Calculated properties

| Compound | Case | Theory | Remark | Result |
|---|---|---|---|---|
| the gas-phase abstraction Si(OCH3)4 + NH2 → Si(OCH2)(OCH3)3 + NH3 | - | ωB97M-V//ωB97X-D3(BJ) | - | heat of reaction ΔH at 298 K -43.0 kJ/mol; ΔG of reaction at 100 °C and 1 bar -48.3 kJ/mol; ΔG of reaction at 200 °C and 1 bar -50.1 kJ/mol; ΔG of reaction at 300 °C and 1 bar -52.1 kJ/mol; ΔG of reaction at 400 °C and 1 bar -54.1 kJ/mol |
| reaction of MoOCl3 with HCOOH to form MoO(HCOO)Cl2 and HCl in the gas phase | - | PBE0-D3(BJ)//ωB97X-D3(BJ) | the same calculation in ωB97M-V missed its lab check on transition metals' reaction enthalpies | heat of reaction ΔH at 298 K -15.2 kJ/mol |
| the gas-phase ligand exchange MoOF4 + TiCl4 → MoOClF3 + TiCl3F | - | PBE0-D3(BJ)//ωB97X-D3(BJ) | not checked against measurements | heat of reaction ΔH at 298 K -6.2 kJ/mol |
| bimolecular gas-phase exchange IrHF5 + AlH3 → IrH2F4 + AlH2F | - | r2SCAN-D4//ωB97X-D3(BJ) | not checked against measurements; a species has a lower, rearranged form; strong spin-orbit coupling is left out | heat of reaction ΔH at 298 K -266.3 kJ/mol |
| reaction of ZrH2F2 with H2 to form ZrH3F and HF in the gas phase | - | PW6B95-D3(BJ)//ωB97X-D3(BJ) | the same calculation in ωB97M-V missed its lab check on transition metals' reaction enthalpies | heat of reaction ΔH at 298 K 231.6 kJ/mol |
| reaction of TiH3F with H2 to form TiH4 and HF in the gas phase | - | ωB97M-V//ωB97X-D3(BJ) | this method missed its lab check on transition metals' reaction enthalpies | heat of reaction ΔH at 298 K 231.9 kJ/mol; ΔG of reaction at 100 °C and 1 bar 228.3 kJ/mol; ΔG of reaction at 200 °C and 1 bar 227.6 kJ/mol; ΔG of reaction at 300 °C and 1 bar 226.9 kJ/mol; ΔG of reaction at 400 °C and 1 bar 226.2 kJ/mol |
| gas-phase oxidative addition Rh(MeC(NMe)2)(CO)2 + N2H4 → Rh(MeC(NMe)2)(NH2)2(CO)2 | Me-amd: N,N'-dimethylacetamidinate | ωB97M-V//ωB97X-D3(BJ) | this method missed its lab check on transition metals' reaction enthalpies | heat of reaction ΔH at 298 K 14.2 kJ/mol; ΔG of reaction at 100 °C and 1 bar 75.6 kJ/mol; ΔG of reaction at 200 °C and 1 bar 91.6 kJ/mol; ΔG of reaction at 300 °C and 1 bar 107.1 kJ/mol; ΔG of reaction at 400 °C and 1 bar 122.3 kJ/mol |
| gas-phase oxidative addition Rh(EtCp)(CO) + HBr → RhH(EtCp)Br(CO) | - | r2SCAN-D4//ωB97X-D3(BJ) | the same calculation in ωB97M-V missed its lab check on transition metals' reaction enthalpies | heat of reaction ΔH at 298 K -208.1 kJ/mol |
| gas-phase protonolysis WO2Cl2 + HN(CH3)2 → WO2(N(CH3)2)Cl + HCl | - | PW6B95-D3(BJ)//ωB97X-D3(BJ) | the same calculation in ωB97M-V missed its lab check on transition metals' reaction enthalpies | heat of reaction ΔH at 298 K 9.6 kJ/mol |
| gas-phase protolytic ligand exchange between RhCl3 and CH3C(O)OH forming Rh(CH3C(O)O)Cl2 and HCl | - | CCSD(T)//ωB97X-D3(BJ) | the same calculation in ωB97M-V missed its lab check on transition metals' reaction enthalpies; a ground state's spin is unsure; a large T1 diagnostic | heat of reaction ΔH at 298 K -34.7 kJ/mol |
| bimolecular gas-phase exchange HfHCl3 + SiH4 → HfH2Cl2 + SiH3Cl | - | CCSD(T)//ωB97X-D3(BJ) | not checked against measurements | heat of reaction ΔH at 298 K 128.9 kJ/mol |
| the gas-phase reaction MoO2(acac)2 + C6H5OH → MoO2(OC6H5)(acac) + Hacac | second reactant: a molecular model of a phenolic hydroxyl; surface modeled: an oxidised carbon mask, or a resist; Hacac: acetylacetone (enol), acac: acetylacetonate | PBE0-D3(BJ)//ωB97X-D3(BJ) | not checked against measurements | heat of reaction ΔH at 298 K 12.9 kJ/mol |
| Al(CH3)2Cl + CF3 → Al(CH2)(CH3)Cl + CHF3 (abstraction, gas phase) | - | PBE0-D3(BJ)//ωB97X-D3(BJ) | - | heat of reaction ΔH at 298 K -22.8 kJ/mol |
| reaction of Ga(CH3)3 with CH3CH2OH to form Ga(CH3CH2O)(CH3)2 and CH4 in the gas phase | - | PW6B95-D3(BJ)//ωB97X-D3(BJ) | - | heat of reaction ΔH at 298 K -92.4 kJ/mol |
| gas-phase abstraction NbH3Cp2 + NH2 → NbH2Cp2 + NH3 | - | r2SCAN-D4//ωB97X-D3(BJ) | the same calculation in ωB97M-V missed its lab check on transition metals' reaction enthalpies | heat of reaction ΔH at 298 K -176.9 kJ/mol |
| gas-phase protolytic ligand exchange between Ti(CH3)Cl3 and HN(CH3)2 forming Ti(N(CH3)2)(CH3)Cl2 and HCl | - | PW6B95-D3(BJ)//ωB97X-D3(BJ) | the same calculation in ωB97M-V missed its lab check on transition metals' reaction enthalpies | heat of reaction ΔH at 298 K 49.4 kJ/mol |
| bimolecular gas-phase exchange HfH2F2 + SiH4 → HfH3F + SiH3F | - | PBE0-D3(BJ)//ωB97X-D3(BJ) | not checked against measurements | heat of reaction ΔH at 298 K 122.5 kJ/mol |
| the gas-phase silylation NbH3Cp2 + SiH4 → NbH3(SiH3)Cp + CpH | - | ωB97M-V//ωB97X-D3(BJ) | not checked against measurements | heat of reaction ΔH at 298 K 272.5 kJ/mol; ΔG of reaction at 100 °C and 1 bar 245.9 kJ/mol; ΔG of reaction at 200 °C and 1 bar 238.7 kJ/mol; ΔG of reaction at 300 °C and 1 bar 231.4 kJ/mol; ΔG of reaction at 400 °C and 1 bar 224.0 kJ/mol |
| the gas-phase silylation Ni(dmap)2 + Si2H6 → Ni(SiH3)(dmap) + SiH3OCH(CH2N(CH3)2)(CH3) | dmap: 1-dimethylamino-2-propoxide | ωB97M-V//ωB97X-D3(BJ) | not checked against measurements | heat of reaction ΔH at 298 K 48.1 kJ/mol; ΔG of reaction at 100 °C and 1 bar 20.3 kJ/mol; ΔG of reaction at 200 °C and 1 bar 13.5 kJ/mol; ΔG of reaction at 300 °C and 1 bar 6.9 kJ/mol; ΔG of reaction at 400 °C and 1 bar 0.4 kJ/mol |
| gas-phase protonolysis NiCl2 + HN(CH3)2 → Ni(N(CH3)2)Cl + HCl | - | PW6B95-D3(BJ)//ωB97X-D3(BJ) | the same calculation in ωB97M-V missed its lab check on transition metals' reaction enthalpies | heat of reaction ΔH at 298 K 54.9 kJ/mol |
| bimolecular gas-phase exchange WHCl5 + AlH3 → WH2Cl4 + AlH2Cl | - | ωB97M-V//ωB97X-D3(BJ) | not checked against measurements | heat of reaction ΔH at 298 K -137.0 kJ/mol; ΔG of reaction at 100 °C and 1 bar -142.4 kJ/mol; ΔG of reaction at 200 °C and 1 bar -143.9 kJ/mol; ΔG of reaction at 300 °C and 1 bar -145.3 kJ/mol; ΔG of reaction at 400 °C and 1 bar -146.7 kJ/mol |
| gas-phase reaction between AlH(CH3)2 and GeH2 yielding the insertion product Al(GeH3)(CH3)2 | - | ωB97M-V//ωB97X-D3(BJ) | - | heat of reaction ΔH at 298 K -177.4 kJ/mol; ΔG of reaction at 100 °C and 1 bar -123.6 kJ/mol; ΔG of reaction at 200 °C and 1 bar -108.7 kJ/mol; ΔG of reaction at 300 °C and 1 bar -93.9 kJ/mol; ΔG of reaction at 400 °C and 1 bar -79.1 kJ/mol |
| bimolecular gas-phase exchange HfI4 + GeH4 → HfHI3 + GeH3I | - | r2SCAN-D4//ωB97X-D3(BJ) | not checked against measurements | heat of reaction ΔH at 298 K 117.9 kJ/mol |
| gas-phase abstraction SiH(N(CH3)2)3 + NH2 → Si(N(CH3)2)3 + NH3 | - | PW6B95-D3(BJ)//ωB97X-D3(BJ) | - | heat of reaction ΔH at 298 K -57.4 kJ/mol |
| reaction of WBr3F2 with HF to form WBr2F3 and HBr in the gas phase | - | PW6B95-D3(BJ)//ωB97X-D3(BJ) | the same calculation in ωB97M-V missed its lab check on transition metals' reaction enthalpies; strong spin-orbit coupling is left out | heat of reaction ΔH at 298 K 2.5 kJ/mol |
| the gas-phase ligand exchange IrH(CO)4 + SiH3N(CH3)2 → Ir(N(CH3)2)(CO)4 + SiH4 | - | PW6B95-D3(BJ)//ωB97X-D3(BJ) | not checked against measurements | heat of reaction ΔH at 298 K 142.5 kJ/mol |
| the gas-phase ligand exchange MoO2I2 + Al(N(CH3)2)3 → MoO2(N(CH3)2)I + Al(N(CH3)2)2I | - | r2SCAN-D4//ωB97X-D3(BJ) | not checked against measurements | heat of reaction ΔH at 298 K -59.9 kJ/mol |
| reaction of TiHCl3 with H2 to form TiH2Cl2 and HCl in the gas phase | - | CCSD(T)//ωB97X-D3(BJ) | the same calculation in ωB97M-V missed its lab check on transition metals' reaction enthalpies | heat of reaction ΔH at 298 K 190.1 kJ/mol |
| bimolecular gas-phase exchange RuCl2(CO)3 + Zn(C2H5)2 → Ru(C2H5)Cl(CO)3 + Zn(C2H5)Cl | - | ωB97M-V//ωB97X-D3(BJ) | not checked against measurements | heat of reaction ΔH at 298 K -116.0 kJ/mol; ΔG of reaction at 100 °C and 1 bar -107.6 kJ/mol; ΔG of reaction at 200 °C and 1 bar -105.9 kJ/mol; ΔG of reaction at 300 °C and 1 bar -104.2 kJ/mol; ΔG of reaction at 400 °C and 1 bar -102.6 kJ/mol |
| gas-phase reaction of the precursor Ir(hfac)(CO)2 with the co-reactant SiH4, giving IrH(SiH3)(hfac)(CO)2 by oxidative addition | hfac: hexafluoroacetylacetonate | PBE0-D3(BJ)//ωB97X-D3(BJ) | the same calculation in ωB97M-V missed its lab check on transition metals' reaction enthalpies | heat of reaction ΔH at 298 K -37.1 kJ/mol |
| reaction of WO(OH)F3 with H2O to form WO(OH)2F2 and HF in the gas phase | - | PBE0-D3(BJ)//ωB97X-D3(BJ) | the same calculation in ωB97M-V missed its lab check on transition metals' reaction enthalpies | heat of reaction ΔH at 298 K 24.0 kJ/mol |
| gas-phase reaction Ru(C2H5)(C5H5)(CO)2 + CH3SH → Ru(C2H5)(CH3S)(CO)2 + C5H6 | - | r2SCAN-D4//ωB97X-D3(BJ) | the same calculation in ωB97M-V missed its lab check on transition metals' reaction enthalpies | heat of reaction ΔH at 298 K 115.2 kJ/mol |